DFT results

MnFe2Si (Fm-3m), Zn substituting for Mn, 1-in-8 replacement / MACE-MPA-0 (machine-learned potential) / substitution energy 1.02 eV
CaCu2Si (P63/mmc) / HSE06 (remark: doubtful: it includes the strain energy of another functional's geometry) / formation energy -0.30 eV per atom
Ti2GaC MAX phase (P63/mmc), (11-20) surface, 4.6 Å film / HSE06 / calculated band gap 0.00 eV
Ta2NbVN4 (Pmm2), neutral Nb vacancy, 32-atom cell / r2SCAN / density of states within about 0.4 eV of the Fermi level 0.241 states/eV per atom / spin polarisation near the Fermi level 21.95 % / net spin moment of the cell 1.515 μB / largest spin moment on one atom 0.430 μB
MnFeB3 (Cmcm) / PBEsol (remark: without LO-TO splitting) / highest zone-center phonon frequency 948 cm⁻¹
Sc2RuZn2 (I4/mmm) / PET-MAD-S 1.6 (machine-learned potential) (remark: doubtful: it relaxed to a cell whose proportions differ from the given one's by over 8%) / bulk modulus 96 GPa
TiTaO4 (P2/c), (001) surface, 7.5 Å film / optB88-vdW / work function 3.91 eV
scandium sesquisulfide (P-3m1), two-dimensional (2D) nanosheet, number of layers: 1 / LDA / hole mass (harmonic mean over directions) 0.330 m_e
TaW2MoN4 (P-6m2), C substituting for N (next to 3 Mo and 3 W), 1-in-16 replacement / r2SCAN / lattice constant a 2.866 Å / lattice constant c 11.52 Å / mean distance from the doped site to its 6 nearest neighbours 2.164 Å / change in volume per atom 0.257 %
Rh3Ni2 (I4/mmm) / r2SCAN (remark: doubtful: the cells may be in different spin or electronic states, so their differences needn't come from the stated change) / density of states within about 0.4 eV of the Fermi level 1.587 states/eV per atom
K2LiSb (Cmcm) / HISS / calculated widest gap near the Fermi level 1.590 eV / calculated gap between filled and empty levels 1.590 eV
HfZrO (P3m1), (11-20) slab, film 8.1 angstroms in thickness / r2SCAN / work function 3.04 eV
Pb3SnSSe3 (Pmm2), neutral vacancy on the Pb sublattice (site 1 of 3), 32-atom supercell, referenced to the pure elements / HSE06 (remark: doubtful) / formation energy 1.85 eV
Y3Cu3Sb4 (I-43d), As substituting for Sb, 1-in-16 replacement / HSE06 / substitution energy -0.11 eV
Sc3AlO6 (C2/m), Ti substituting for Sc (5-fold site), 1-in-12 replacement / optPBE-vdW (remark: doubtful: it includes the strain energy of another functional's geometry) / substitution energy 2.06 eV
FePt3Au2 (C2/m) / r2SCAN / mean distance from Pt to its 12 nearest neighbours 2.808 Å / mean distance from Au to its 12 nearest neighbours 2.830 Å
zirconium titanate (I41md), neutral vacancy on the Zr sublattice, supercell size: 36 atoms / r2SCAN / net spin moment of the cell 3.96 μB
Ti3Fe5RuSi2Ge (Cm) / WC (remark: doubtful: it includes the strain energy of another functional's geometry) / energy of mixing from Ti3Fe5RuSi3 and Ti3Fe5RuGe3 in the Imm2 structure -0.348 meV/atom
Ta4Hf3VC6 (P1) / PBEsol / density of states within about 0.4 eV of the Fermi level 0.361 states/eV per atom / energy of mixing from Ta2V2C3 and Ta2Hf2C3 in the C2/m structure 31.07 meV/atom
RuAgO4 (P-1), (010) slab, film 9.6 angstroms in thickness / r2SCAN+D3(BJ)-ATM / work function 5.61 eV
Ag2PbBr4 (C2/m), Cl substituting for Br (2-fold site), 1-in-16 replacement / mBEEF (remark: doubtful: it includes the strain energy of another functional's geometry) / substitution energy -0.24 eV
Ca3La3Pd4 (C2), Li substituting for Pd (site 1 of 3), 1-in-12 replacement / HSE06 / density of states within about 0.4 eV of the Fermi level 0.633 states/eV per atom
Hf2TiVTa4Ge4 (Amm2) / PET-MAD-S 1.6 (machine-learned potential) / volume 17.4 Å³ per atom
HfZrCN (P3m1), neutral Hf-on-Zr antisite (site 2 of 3), 36-atom cell, from the pure elements / PBEsol / formation energy -0.06 eV
Zr2Ge (P-62m) / HSE06 (remark: doubtful: it includes the strain energy of another functional's geometry) / formation energy -0.82 eV per atom
Ti8CdCu3 (C2/m) / PET-MAD-S 1.6 (machine-learned potential) / shear modulus (Hill average) 41.83 GPa / Young's modulus (Hill average) 111.5 GPa / highest zone-centre vibration of the computed cell 299.8 cm⁻¹ / Poisson's ratio (Hill average) 0.332 / longitudinal speed of sound in a polycrystal 5.294 km/s / transverse speed of sound in a polycrystal 2.653 km/s
Ru3CuAl2 (P-3m1), (10-10) slab, film 14.5 angstroms in thickness / rev-vdW-DF2 / density of states within about 0.2 eV of the Fermi level 0.866 states/eV per atom
AgZn2AlO4 (I-42m), N substituting for O, 1 in 20 / SCAN+rVV10 (remark: doubtful: it includes the strain energy of another functional's geometry) / substitution energy 4.22 eV
BaSrAu4, slab model of the (100) surface, thickness ≈ 7 Å, indexed as {11-20} in the underlying hexagonal cell, Ag substituted for the outermost Au / PBEsol / work function 3.36 eV
Hf3Ti4TaN8 (R-3m), neutral Ti-on-Hf antisite, 32-atom cell / PBEsol / density of states within about 0.4 eV of the Fermi level 0.394 states/eV per atom
TiAuZn2 (Fm-3m) / BLYP / density of states within about 0.4 eV of the Fermi level 0.805 states/eV per atom
Hf6CuTe2 (P-62m), (10-10) slab, film 13.0 angstroms in thickness / r2SCAN / density of states within about 0.2 eV of the Fermi level 0.951 states/eV per atom